transition-state theory on optB88-vdW//r²SCAN+rVV10 predicts that the reaction HfCp(NMe2)3 → C11H22HfN3* + H* (by C-H scission; HfCp(NMe2)3 = (cyclopentadienyl)tris(dimethylamido)hafnium) at a full inhibitor layer of methanesulfonic acid (bound by MeSO3H → CH3SO3* + ½ H2; 5.7 per nm²) on Ru (0001), bare (1.57 nm² cell, gas at 10 Pa) (remark: not checked against measurements; a higher saddle may lie on the way; an inhibitor lifts off the surface, over an unknown barrier; includes a rearrangement of the surface; the inhibitors move aside, over an unknown barrier; with estimated vibrations) has an Arrhenius activation energy for reaction from the adsorbed state (250 °C) of 0.86 eV, a lg(k/s⁻¹) for the reaction starting from the adsorbed state, 250 °C of 0.1 and a log10 of the reactive sticking probability at 250 °C of -11.3.
transition-state theory on rev-vdW-DF2//r²SCAN+rVV10 predicts that the reaction N-H* + Hf(MeCp)2Me(OMe) → N-Hf(MeCp)2(OMe)* + CH4 (Hf(MeCp)2Me(OMe) = methoxo(methyl)bis(methylcyclopentadienyl)hafnium) on AlN(0001) with 75% of the surface Al atoms bearing NH2 and 25% bearing NH3 (1.00 nm² cell, gas at 10 Pa) (remark: this method missed its lab check on sticking probabilities; an approximate top, which may be no true saddle; the polar slab has an unscreened field; the saddle may be that of another motion) has an Arrhenius activation energy for reaction from the adsorbed state (250 °C) of 2.02 eV, a lg(k/s⁻¹) for the reaction starting from the adsorbed state, 250 °C of -8.1, a log10(k_rev/s⁻¹) at 250 °C of -1.7 and a log10 of the reactive sticking probability at 250 °C of -20.2.
transition-state theory on optB88-vdW//r²SCAN+rVV10 predicts that the reaction [C4H9S]* + Mo(cht)(CO)3 → [C4H9S]Mo(cht)(CO)2* + CO (Mo(cht)(CO)3 = tricarbonyl(cycloheptatriene)molybdenum) at a full inhibitor layer of butanethiol (bound by BuSH → C4H9S* + ½ H2; 5.9 per nm²) on bare Mo(110) (1.54 nm² cell, gas at 10 Pa) (remark: not checked against measurements; a higher saddle may lie on the way; a spectator ligand has slipped on or left its metal; from a constrained structure, not a true saddle; the products lie above the transition state; with estimated vibrations) has an Arrhenius activation energy for reaction from the adsorbed state (250 °C) of 2.76 eV, a lg(k/s⁻¹) for the reaction starting from the adsorbed state, 250 °C of -16.9 and a log10 of the reactive sticking probability at 250 °C of -30.8.
transition-state theory on HSE06-D3(BJ)//r²SCAN+rVV10 predicts that the reaction O-H* + HfCl4 → O-HfCl3* + HCl at a full inhibitor layer of bis(dimethylamino)dimethylsilane (bound by SiMe2(NMe2)2 + H* → SiC4H12N* + C2H7N; 2.1 per nm²), less one molecule per cell, on amorphous SiO2 with 4.1 OH per nm² (1.45 nm² cell, gas at 10 Pa) (remark: not checked against measurements; an unconfirmed saddle; one patch of a glass that a learned potential made; the reference layer relaxed to a lower form; the slab has a lower form; with estimated vibrations) has an Arrhenius activation energy for reaction from the adsorbed state (250 °C) of 0.71 eV, a lg(k/s⁻¹) for the reaction starting from the adsorbed state, 250 °C of 6.2 and a log10 of the reactive sticking probability at 250 °C of -0.4.
transition-state theory on optB88-vdW//r²SCAN+rVV10 predicts that the reaction [C5H7O2]* + AlMe2(OiPr) → Me* + [C5H7O2]AlMe(OiPr)* (AlMe2(OiPr) = isopropoxodimethylaluminium) at a full inhibitor layer of acetylacetone (enol) (bound by Hacac → C5H7O2* + ½ H2; 2.7 per nm²) on bare W(110) (1.48 nm² cell, gas at 10 Pa) (remark: not checked against measurements; from a constrained structure, not a true saddle; with estimated vibrations) has an Arrhenius activation energy for reaction from the adsorbed state (250 °C) of 0.97 eV, a lg(k/s⁻¹) for the reaction starting from the adsorbed state, 250 °C of 1.4, a log10(k_rev/s⁻¹) at 250 °C of 5.3 and a log10 of forward reaction events per site per second at 250 °C, disregarding the reverse reaction of -6.2.
transition-state theory on ωB97M-V//r²SCAN+rVV10 gives the reaction O-H* + Hf(NMe2)4 → O-Hf(NMe2)3* + HNMe2 (Hf(NMe2)4 = tetrakis(dimethylamido)hafnium) at a full inhibitor layer of bis(dimethylamino)dimethylsilane (bound by SiMe2(NMe2)2 + H* → SiC4H12N* + C2H7N; 1.7 per nm²) on a-HfO2 (6.7 OH/nm²) (1.19 nm² cell, gas at 10 Pa) (remark: not checked against measurements; from a constrained structure, not a true saddle; includes a rearrangement of the surface; one patch of a glass that a learned potential made; the top may be a constrained point on the way into the layer; with estimated vibrations) an Arrhenius activation energy for reaction from the adsorbed state (250 °C) of 1.00 eV, a lg(k/s⁻¹) for the reaction starting from the adsorbed state, 250 °C of -2.1, a log10(k_rev/s⁻¹) at 250 °C of -0.5 and a log10 of the reactive sticking probability at 250 °C of -12.2.
transition-state theory on r²SCAN+rVV10 predicts that the reaction Mo(CO)6 → Mo(CO)5* + CO on amorphous WO3 with an OH density of 4.1 nm⁻², as a model of native W oxide (1.46 nm² cell, gas at 10 Pa) (remark: this method missed its lab check on sticking probabilities; an approximate top, which may be no true saddle; one patch of a glass that a learned potential made) has an Arrhenius activation energy for reaction from the adsorbed state (250 °C) of 1.20 eV, a log10(ν / s⁻¹) of the reaction out of the adsorbed state at 250 °C of 13.1, a lg(k/s⁻¹) for the reaction starting from the adsorbed state, 250 °C of 1.5, a log10(k_rev/s⁻¹) at 250 °C of 8.9 and a log10 of the reactive sticking probability at 250 °C of -10.3.
transition-state theory on optB88-vdW//r²SCAN+rVV10 gives the reaction [C8H17S]* + Ru(EtCp)2 → EtCp* + [C8H17S]Ru(EtCp) (Ru(EtCp)2 = bis(ethylcyclopentadienyl)ruthenium) at a full inhibitor layer of 1-octanethiol (bound by OctSH → C8H17S* + ½ H2; 6.1 per nm²) on Cu (111), bare (1.48 nm² cell, gas at 10 Pa) (remark: not checked against measurements; an inhibitor lifts off the surface, over an unknown barrier; from a constrained structure, not a true saddle; with estimated vibrations) an Arrhenius activation energy for reaction from the adsorbed state (250 °C) of 8.70 eV, a lg(k/s⁻¹) for the reaction starting from the adsorbed state, 250 °C of -69.9 and a log10 of the reactive sticking probability at 250 °C of -82.9.
transition-state theory on r²SCAN+rVV10 gives the reaction N-H* + SiMe2(nOct)(NMe2) → N-SiMe2(nOct)* + HNMe2 (SiMe2(nOct)(NMe2) = (dimethylamino)dimethyl(octyl)silane) on a-Si3N4 surface bearing 4.3 NH2 groups and 4.3 NH groups per nm² (2.33 nm² cell, gas at 10 Pa) (remark: this method missed its lab check on sticking probabilities; its edge-sharing tetrahedra may be unusually reactive; one patch of a glass that a learned potential made; the slab has a lower form) an Arrhenius activation energy for reaction from the adsorbed state (250 °C) of 1.51 eV, a log10(ν / s⁻¹) of the reaction out of the adsorbed state at 250 °C of 11.2, a lg(k/s⁻¹) for the reaction starting from the adsorbed state, 250 °C of -3.3, a log10(k_rev/s⁻¹) at 250 °C of -5.3 and a log10 of the reactive sticking probability at 250 °C of -14.0.
transition-state theory on r²SCAN+rVV10 gives the reaction MoOCl4 → MoOCl3* + Cl* at a full inhibitor layer of butanethiol (bound by BuSH → C4H9S* + ½ H2; 5.6 per nm²), less one molecule per cell, on bare TiN(100) (1.78 nm² cell, gas at 10 Pa) (remark: not checked against measurements; from a constrained structure, not a true saddle; the adsorbed precursor is ionized, so this holds only at about one per cell; the inhibitors move aside, over an unknown barrier; the reference layer relaxed to a lower form; the top may be a constrained point on the way into the layer; with estimated vibrations) an Arrhenius activation energy for reaction from the adsorbed state (400 °C) of 0.20 eV, a log10(ν / s⁻¹) of the reaction out of the adsorbed state at 400 °C of 12.2, a lg(k/s⁻¹) for the reaction starting from the adsorbed state, 400 °C of 10.7 and a log10 of forward reaction events per site per second at 400 °C, disregarding the reverse reaction of 4.1.
transition-state theory on rev-vdW-DF2//r²SCAN+rVV10 gives the reaction [C5H7O2]* + Ru(tmm)(CO)3 → [C5H7O2]Ru(tmm)(CO)2* + CO (Ru(tmm)(CO)3 = tricarbonyl(trimethylenemethane)ruthenium) at a full inhibitor layer of acetylacetone (enol) (bound by Hacac + OH* → C5H7O2* + H2O; 3.6 per nm²), less one molecule per cell, on amorphous Al2O3 with 7.2 OH per nm² (1.11 nm² cell, gas at 10 Pa) (remark: not checked against measurements; an unconfirmed saddle; one patch of a glass that a learned potential made; the slab has a lower form; with estimated vibrations) an Arrhenius activation energy for reaction from the adsorbed state (250 °C) of 1.79 eV, a lg(k/s⁻¹) for the reaction starting from the adsorbed state, 250 °C of -5.3, a log10(k_rev/s⁻¹) at 250 °C of 5.5 and a log10 of the reactive sticking probability at 250 °C of -20.5.
transition-state theory on r²SCAN+rVV10 predicts that the reaction MoO2Cl2 → MoO2Cl* + Cl* at a full inhibitor layer of ethanol (bound by EtOH → C2H5O* + H*; 5.1 per nm²), less one molecule per cell, on bare C54-TiSi2(001) (1.57 nm² cell, gas at 10 Pa) (remark: not checked against measurements; an unconfirmed saddle; other bonds change too; the inhibitors move aside, over an unknown barrier; the slab has a lower form; with estimated vibrations) has an Arrhenius activation energy for reaction from the adsorbed state (400 °C) of 0.71 eV, a log10(ν / s⁻¹) of the reaction out of the adsorbed state at 400 °C of 13.2, a lg(k/s⁻¹) for the reaction starting from the adsorbed state, 400 °C of 7.9, a log10(k_rev/s⁻¹) at 400 °C of 3.3 and a log10 of forward reaction events per site per second at 400 °C, disregarding the reverse reaction of 4.2.
transition-state theory on optB88-vdW//r²SCAN+rVV10 gives the reaction aniline → C6H6N* + H* (by C-H scission) on bare Ta(110) (1.23 nm² cell, gas at 10 Pa) (remark: r2SCAN+rVV10 missed its lab check on sticking probabilities) an Arrhenius activation energy for reaction from the adsorbed state (250 °C) of 0.41 eV, a lg(k/s⁻¹) for the reaction starting from the adsorbed state, 250 °C of 8.8, a log10(k_rev/s⁻¹) at 250 °C of 2.2 and a log10 of the reactive sticking probability at 250 °C of 0.0.
transition-state theory on rev-vdW-DF2//r²SCAN+rVV10 predicts that the reaction C4H9S* + H2 → BuSH + H* at a full inhibitor layer of butanethiol (bound by BuSH + OH* → C4H9S* + H2O; 2.7 per nm²) on a-TiO2 (4.1 OH/nm²) (1.46 nm² cell, gas at 10 Pa) (remark: r2SCAN+rVV10 missed its lab check on layers' densities and losses; one patch of a glass that a learned potential made) has an Arrhenius activation energy for reaction from the adsorbed state (250 °C) of 0.95 eV, a lg(k/s⁻¹) for the reaction starting from the adsorbed state, 250 °C of 0.8, a log10(k_rev/s⁻¹) at 250 °C of 11.6, an Arrhenius desorption energy E_des of the gaseous product, T = 250 °C of 0.84 eV, a log10 of the first-order rate constant for desorption of the gaseous product in s⁻¹ at 250 °C of 9.6 and a log10 of the reactive sticking probability at 250 °C of -13.8.
transition-state theory on rev-vdW-DF2//r²SCAN+rVV10 predicts that the reaction butanal → butanal* (bound by its C and its O) on Cu2O(100) with a bridging OH density of 5.6 nm⁻², as a model of the native oxide on Cu (1.43 nm² cell, gas at 10 Pa) (remark: this method missed its lab check on sticking probabilities) has an Arrhenius activation energy for reaction from the adsorbed state (250 °C) of 0.84 eV, a lg(k/s⁻¹) for the reaction starting from the adsorbed state, 250 °C of 3.7, a log10(k_rev/s⁻¹) at 250 °C of 5.0 and a log10 of forward reaction events per site per second at 250 °C, disregarding the reverse reaction of -3.7.
transition-state theory on r²SCAN+rVV10 gives the reaction butanal → C4H7O* + H* (by C-H scission) on Pt (111), bare (1.07 nm² cell, gas at 10 Pa) (remark: this method missed its lab check on sticking probabilities; its electronic state is in doubt) an Arrhenius activation energy for reaction from the adsorbed state (250 °C) of 0.09 eV, a log10(ν / s⁻¹) of the reaction out of the adsorbed state at 250 °C of 12.5, a lg(k/s⁻¹) for the reaction starting from the adsorbed state, 250 °C of 11.7, a log10(k_rev/s⁻¹) at 250 °C of 2.1 and a log10 of the reactive sticking probability at 250 °C of 0.0.